Computed values

the reaction Ir(CH2CHCH2)3* → Ir(CH2CHCH2)2(CH2CCH2)* + H* on Ir(211) precovered with 5.5 H per nm², 1.82 nm² cell
functional: optB88-vdW//rev-vdW-DF2
remark: the same calculation in rev-vdW-DF2 missed its lab check on clean surfaces' barriers
barrier height from the adsorbed reactant to the transition state: 0.65 eV
coverage-induced shift of the transition-state energy from its clean-surface value, both relative to the gas phase: 1.26 eV

decomposition of surface-bound NH₂NH to surface-bound NH₂N and hydrogen adatom on Rh(100)
functional: optB88-vdW//rev-vdW-DF2
remark: the same calculation in rev-vdW-DF2 missed its lab check
barrier height from the adsorbed reactant to the transition state: 1.09 eV

the reaction Ru(Me-amd)2(CO)2* → Ru(CH3NC(CH3)NCH2)(Me-amd)(CO)2* + H* on Ru(10-15) precovered with 5.9 Al per nm², 1.69 nm² cell, Me-amd: N,N'-dimethylacetamidinate
functional: RPBE//rev-vdW-DF2
barrier height from the adsorbed reactant to the transition state: 0.84 eV
energy of the activated complex relative to the reactant in the gas phase: -0.20 eV

MoCl₅* → MoCl₄* + Cl* on Mo(321) precovered with 7.2 CO/nm², 1.11 nm² surface supercell
functional: rev-vdW-DF2
remark: this method missed its lab check on clean surfaces' barriers; the layer rearranges into a higher form than its reference, and a lower one may exist; it may split as it lands
barrier height from the adsorbed reactant to the transition state: 0.17 eV